Computed values

Al(111) (clean), band of the Al-Cl stretch of Cl bonded to Al and Mo (mixed with the antisymmetric Mo-Cl stretch of Cl bonded to Al and Mo; Al-Mo stretch of Mo bonded to four Al and four Cl; 3 modes per cell) at the reacting site before the step MoCl4* → MoCl3* + Cl* (earlier: MoCl5 dissociates at its bond to Cl), 1.1 nm² cell / rev-vdW-DF2 (remark: such values missed their lab check in r2SCAN+rVV10) / intensity-weighted harmonic frequency ΣI_iω_i/ΣI_i 315 cm-1
In2O3 in the amorphous state, reaction In-O + NH3 → In-NH2 + H-O of one molecule with one In-O bond, at one 2.1 Å bond picked for a low transition state, with the attacked In bonded to 5 O, and the leaving O to 4 In at angles of 109°, 122° and 123° to the bond / PBE0-D3(BJ) on r²SCAN+rVV10 geometries (remark: a learned potential made the glass; leaves out any barrier to the bond's final parting) / calculated supercell bandgap at the Γ point in the transition state 2.92 eV
amorphous SiO2 with 4.1 OH per nm², reaction O-H* + (O)2Ta(NMe2)3* → (O)3Ta(NMe2)2* + HNMe2 (later ligand exchange; following O-H* + Ta(NMe2)5 → O-Ta(NMe2)4* + HNMe2 and then O-H* + O-Ta(NMe2)4* → (O)2Ta(NMe2)3* + HNMe2; the grafted Ta is bonded to two O of the surface), 1.45 nm² cell / r²SCAN+rVV10 (remark: one patch of a glass that a learned potential made) / d(Ta–O) of the new bond in the product 2.05 Å
polar orthorhombic Pca2₁ Hf0.5Zr0.5O2 with an O vacancy at the 180° domain wall on (010), with the tetragonal pattern kept and the polar layers in register, cations ordered in planes that alternate along c, at -1% biaxial strain across the polar axis, charge 0, defect at (0.25, 0.75, 0.25) of the non-polar parent's cell, 3-fold O site, one defect per 53 Å² of wall, wall moving with oxygen staying in its cation tetrahedron / r²SCAN+rVV10 (remark: not checked against measurements; the wall slides freely from some places) / overall energy barrier for the domain wall to pass the defect, easier direction 0.228 eV / overall barrier to wall passage through the defect, higher-barrier direction 0.261 eV
polar orthorhombic (Pca21) Hf0.5Zr0.5O2 with Y on 9.38% of the cation sites and V on 9.38% of the cation sites, stress-free, one quasi-random Hf13Zr13Y3V3O64 cell, single domain, axis 1 the long one and 3 along the polarization as counted from fluorite / r2SCAN meta-GGA (remark: not checked against measurements; the polar phase is strongly distorted; functionals disagree widely) / e33 piezoelectric coefficient -1.36 C m⁻²
a-In-Ga-O (cation ratio In:Ga = 2:1), O atom (bonded to 3 In and 1 Ga; 2.55 Å from the defect) at an O vacancy (charge 0; the missing O was bonded to 3 In and 1 Ga; nearest metals In at 2.0 Å, In at 2.1 Å, In at 2.1 Å, Ga at 2.3 Å and Ga at 4.0 Å) / r2SCAN meta-GGA (remark: such values missed their lab check; a learned potential made the glass; it may ionize in a larger cell) / ¹⁷O quadrupolar coupling constant C_Q 2.94 MHz / asymmetry parameter of the nuclear quadrupole interaction 0.55
CH2NC* → CH2* + CN* on the Si/Ti-terminated C54-TiSi2(131) surface, indexed with a < b < c / optB88-vdW//rev-vdW-DF2 (remark: not checked against measurements) / energy change of the surface reaction, each species adsorbed on its own -0.74 eV
amorphous In-Ga oxide (In:Ga = 1:2), In atom (with a share of the trapped electrons; neighbours O at 2.19, 2.21, 2.26, 2.29 and 2.44 Å; nearest metal Ga at 2.58 Å; 2.74 Å from the defect) at interstitial H (charge -1; as a hydroxyl; nearest metals Ga at 2.4 Å, In at 2.7 Å, Ga at 2.8 Å, Ga at 3.1 Å and Ga at 3.2 Å) / HSE06 on r²SCAN geometries (remark: such values missed their lab check, which had only other elements; a learned potential made the glass; metals trap two of the electrons, and in HSE06 such forms are almost never as stable as charge +1; includes a lasting rearrangement of the glass) / ¹¹⁵In C_Q -195 MHz / asymmetry parameter of the nuclear quadrupole interaction 0.76
monoclinic HfO2 (P21/c), Sc on Hf's site next to Ti on Hf's site, charge 0, spin 1/2, about C1 symmetry, nucleus: Sc with 7 O at 2.12 to 2.32 Å, part of the defect, 2.19 Å from the atom with the most spin / r²SCAN on HSE06 geometries (remark: transition-metal guests' couplings missed their lab check; a lower, rearranged state exists) / a_iso(⁴⁵Sc) -13.7 MHz / axial ⁴⁵Sc HFC parameter b (A∥ = A_iso + 2b) 0.28 MHz
reaction of [Ge(OH)5]⁻ with C7H6O3 in water to give [Ge(C7H4O3)(OH)3]⁻ and 2 H2O, ligand, in any protonation state: salicylate / DLPNO-CCSD(T)/CBS//B3LYP-D4 plus ωB97M-V/SMD solvation with no outer waters (remark: not checked against measurements, and ωB97M-V/SMD's mean absolute error on binding constants is 9.3 log units) / base-10 logarithm of the equilibrium constant at 25 °C 7.7
a-In-Zn-O (cation ratio In:Zn = 1:5), Zn atom (with a share of the trapped electrons; neighbours O at 1.95, 1.95 and 2.07 Å; nearest metal In at 2.68 Å; 1.95 Å from the defect) at an O vacancy (charge 0; the missing O was bonded to 2 In and 2 Zn; nearest metals In at 1.2 Å, Zn at 2.0 Å, In at 2.5 Å, Zn at 2.7 Å and Zn at 3.6 Å) / r2SCAN meta-GGA (remark: a learned potential made the glass) / Δns in the atomic sphere relative to the same atom without the defect 0.05
gas-phase dissociative ionization e⁻ + Sc(OEt)3 → Sc(OEt)2 + OEt⁺ (rearranged) + 2 e⁻ / PBE0-D3(BJ)//ωB97X-D3(BJ) (remark: not checked against measurements) / 0 K thermochemical threshold energy 11.04 eV
AlH(CH3)2* → AlH(CH3)* + CH3* over NiAl(110) terminated by Al and Ni, acac precoverage 2.4 nm⁻², 1.64 nm² cell, acac: acetylacetonate / harmonic transition-state theory on rev-vdW-DF2 (remark: this method missed its lab check on clean surfaces' barriers; an adsorbed state may be short-lived) / log10 kf(200 °C) in s⁻¹ 8.2 / log10 kf(300 °C) in s⁻¹ 8.9 / log10 kf(400 °C) in s⁻¹ 9.4
Si-Si bond breaking in SiF2-Si by HF/H3O⁺ in water, edge site, ten-atom Si cage with H termination, (100)-face cluster model, 3 further explicit waters, etchant at 1 mol/L, its parts already together, associative path / r²SCAN-D4/SMD//B3LYP-D4 (remark: this method missed its lab check; the change with temperature is unreliable; B3LYP-D4 and ωB97M-V disagree, so the saddle may be misplaced) / decadic logarithm of the Eyring–Polanyi rate per bond in s⁻¹ at 80 °C with the pre-formed etchant complex at 1 mol dm⁻³ -3.5
wurtzite gallium nitride, tin substitutional on gallium paired with a cadmium substitutional on gallium, in its lowest form at each charge / HSEsol (remark: not checked against measurements) / relaxation volume ΔV_rel of the 0 charge state 14.2 Å3 / dE_f/dε for biaxial strain in the (001) plane, tension positive, q = 0 -289 meV/% / strain derivative of the defect formation energy for uniaxial stress along [100] (tensile strain positive), charge state 0, minimum over defect orientations -99 meV/% / rate of change of the formation energy with uniaxial-stress tensile strain along [100], q = 0, highest value over orientations -95 meV/%
initially bare Ge(100), with buckled dimers (p(2×2)), then modified (added O: 1.6 per nm²), recoil ejection of Ge from the surface, kick along the outward normal to the Ge atom, which has 3 Ge-Ge and 2 Ge-O bonds to the surface and lies 0.82 Å below the highest atom, 1.28 nm² cell at 0 K, one trajectory after a recoil of 5.984 eV, the departing fragment being the kicked atoms with any ligands that hung on them, less any that have broken away / r²SCAN molecular dynamics / spin moment integrated in the departing fragment's atomic spheres at 14.63 fs 0.00 Bohr magnetons / spin moment integrated in the departing fragment's atomic spheres at 27.8 fs 0.00 Bohr magnetons / spin moment integrated in the departing fragment's atomic spheres at 45.05 fs 0.21 Bohr magnetons / spin moment integrated in the departing fragment's atomic spheres at 62.99 fs 0.05 Bohr magnetons / spin moment integrated in the departing fragment's atomic spheres at 83.99 fs 0.06 Bohr magnetons / spin moment integrated in the departing fragment's atomic spheres at 110.99 fs 0.02 Bohr magnetons
hydroxylated anatase TiO2(001) slab with 4.7 terminally bound OH per nm² of surface, C atom (bonded to 2 N, and to Ti of the surface) of intact adsorbed 1,3-dimethylimidazol-2-ylidene, coverage 0.78 per nm² / r²SCAN+rVV10 (remark: the real surface's full reconstruction is left out; at best metastable, as a reacted form is lower) / d(C–N) 1.36 Å / C(adsorbate)-Ti(surface) bond distance 2.29 Å / height h above the top non-H atom of the adsorbate-free slab 0.8 Å
Pt (Fm-3m), Mn on Pt's site at the top of the slip by 1/6[11-2] on (111) / PBEsol on r²SCAN geometries (remark: not checked against measurements) / E_seg at the site nearest the fault plane, negative for binding 0.029 eV / minimum segregation energy among sites near the fault, negative if attractive -0.038 eV
dissociation step *RhH(CO)4 → *RhH(CO)3 + *CO on H/Rh(111) with 9.9 H atoms per nm² already on the surface, 1.01 nm² cell / rev-vdW-DF2 (remark: this method missed its lab check on clean surfaces' barriers; an adsorbed state may be short-lived; it may split as it lands) / activation barrier relative to the adsorbed reactant 0.00 eV
a-In–Ga–Zn–O with cation ratio In:Ga:Zn = 1:2:1, 18 Zn atoms, defect-free, quenched sample 8 / r2SCAN meta-GGA (remark: not checked against measurements; a learned potential made the glass) / Zn 1s XPS binding energy shift from the all-Zn average (initial-state approximation, mean of the 14 sites coordinated to 4 O) 0.00 eV / Zn 1s XPS binding energy shift from the all-Zn average (initial-state approximation, mean of the 3 sites coordinated to 5 O) -0.05 eV
CH2NCH2* → CH2NCH* + H* on the Al-terminated Ni2Al3(10-11) surface / r²SCAN+rVV10//rev-vdW-DF2 (remark: not checked against measurements) / energy change of the surface reaction, each species adsorbed on its own 0.07 eV
short-circuited Cu(110)/Pca2_1-Hf0.5Zr0.5O2(001)/Cu(110) heterostructure, 8 cation planes thick, ordered alloy, fcc Cu strained to fit the film, abrupt single-domain model, polarization counted from cubic fluorite / r²SCAN+rVV10 (remark: this method missed its lab check; includes any change in the interface's bonding) / ΔφBn on switching P from pointing toward the electrode to pointing away from it -0.48 eV / effective screening length λ -0.035 Å
β-Si3N4(0001) with 6.0 NH2 and 6.0 NH per nm², reaction N-H* + Cu(acac)2 → N-Cu(acac)* + Hacac (first ligand exchange), 1.50 nm² cell / ωB97M-V//r²SCAN+rVV10 (remark: r2SCAN+rVV10 missed its lab check on barriers; a higher saddle may lie on the way; the saddle covers only a later part of the step) / barrier height referenced to the adsorbed state 0.93 eV / saddle-point energy relative to the separated reactants -0.26 eV / overall activation energy, largest rise from any state to a later one, with desorption included 1.72 eV
niobium carbide (NbC) (Fm-3m, No. 225), rhodium diffusion via vacancies, on Nb's site, paired with a vacancy of Nb / optB86b-vdW on r²SCAN geometries (remark: not checked against measurements) / solute–vacancy binding enthalpy at 0 K (positive when the pair is bound) 0.22 eV
surface reaction MoF6* + SiCl3* → MoF5* + SiCl3F* on an Si-terminated (10-11) slab of hexagonal MoSi2 / optB88-vdW//rev-vdW-DF2 (remark: the same calculation in rev-vdW-DF2 missed its lab check; the surface itself rearranges; only an estimate, as no saddle converged; further bonds break past the saddle) / activation energy relative to the separately adsorbed reactants 1.05 eV
OH overlayer on Al-terminated D023-ZrAl3(110), 1.47 nm² cell / r²SCAN+rVV10//rev-vdW-DF2 (remark: not checked against measurements; the surface itself rearranges; lies above a mixture of thinner and denser layers in rev-vdW-DF2) / average formation energy per adsorbate at a coverage of 8.2 nm⁻², relative to gas-phase H2O and H2 -1.57 eV
amorphous InGaZnO4 with 6.9 OH/nm², band of the Ga-F stretch of F bonded to Ga and W (mixed with the Zn-O stretch of OH bonded to two Zn; one mode per cell) at the reacting site before the step O-H* + O-WF5* → (O)2WF4* + HF (earlier: WF6 binds at O-H and loses F as HF), 1.2 nm² cell / r²SCAN+rVV10 (remark: not checked against measurements; one small patch, and a learned potential made the glass; less sure, as it couples to atoms that were held) / IIR per cell (E ⊥ surface) 5.3 km/mol
reaction IrCp(CO)2* + H* → Ir(CO)2* + CpH* on Ir(111) / harmonic transition-state theory on r²SCAN+rVV10//rev-vdW-DF2 (remark: the same calculation in rev-vdW-DF2 missed its lab check on barriers; an adsorbate's ring lies on the surface, and has nearly left its metal; the saddle is only one stage's, and another may be higher; a lower path, on which other bonds change too, may exist; DFT didn't follow the whole path) / log10 of the forward rate coefficient in s⁻¹ per surface site at 200 °C, for unit coverages of the reactants -0.6 / log10 of the forward rate coefficient in s⁻¹ per surface site at 300 °C, for unit coverages of the reactants 1.9 / log10 of the forward rate coefficient in s⁻¹ per surface site at 400 °C, for unit coverages of the reactants 3.6
S/Cu(111) at a coverage of 6.1 atoms/nm², recoil ejection of S from the surface, kick along the outward normal to the S atom, which has 3 S-Cu bonds to the surface and is outermost, 0.66 nm² cell at 0 K / RPBE on r²SCAN geometries (remark: the same calculation in r2SCAN missed its lab check on differences between elements' cohesive energies) / energy cost of removing a neutral sulfur atom with all atomic positions fixed 3.65 eV
clean rutile GeO2(110) slab, ordered monolayer of the carboxylic acid C5H10O2 (R-COOH → RCOO* + H*, R = butyl, H* on a surface anion), 4.2 molecules per nm², 3 per cell / rev-vdW-DF2 (remark: this kind of calculation missed its lab check; sensitive to the slab's thickness; such changes were mostly too negative; protons moved, so the layer isn't quite the equation's product) / work function shift relative to the uncoated surface, from the vacuum potential step in the absence of band bending -2.53 eV
oxidation of GeH(SiH3)2–SiH3 (SiGe model cluster) at the Ge–Si bond by CH3COOOH(aq), 3 further explicit waters, etchant at 1 mol/L, one-step oxidation / ωB97M-V/SMD//B3LYP-D4 (remark: this method missed its lab check; the change with temperature is unreliable; ωB97M-V's barriers for Ge and SiGe are far above those from measured etch rates) / log10 of the pseudo-first-order Eyring rate constant per bond in s⁻¹ at 80 °C and 1 mol/L etchant -4.5
B1 magnesium oxide, lithium substitutional on magnesium paired with a boron substitutional on magnesium, charge 0, Cs symmetry, local vibrational mode: the 3rd highest of 4, mostly of atoms other than the defect's B and Li / r2SCAN meta-GGA (remark: its lab check passed, but had no case like this) / harmonic vibrational frequency 850 cm-1 / harmonic local-mode frequency with boron-10 substituted for the defect's boron-11 atom 852 cm-1